Q: What does rev-vdW-DF2 give for NbReSSe3 (P3m1)?
A: The mean atomic volume is 20 Å3/atom.

Q: What does rSCAN give for ordered Ga0.75Al0.25P (No. 38) (at a pressure of 6 GPa)?
A: The mean atomic volume is 19 Å3/atom.